Computed values

According to rev-vdW-DF2, Ag<sub>3</sub>As (space group Pmm2, No. 25) (under biaxial strain of -1% in the (001) plane) has a volume of 18.0 Å³/atom.

At the PBEsol level, NbNaO<sub>2</sub>S (space group P4/mmm, No. 123) (external pressure of 15 GPa) shows a hole mass (harmonic mean over directions) of 0.203 m_e.

According to PBE+D3(BJ), PtMoSe2Te2 (space group P3m1) has a volume of 22.1 Å³/atom.

At the HSE06 level, AgScOS (space group I-4m2, No. 119) shows a calculated band gap of 1.06 eV.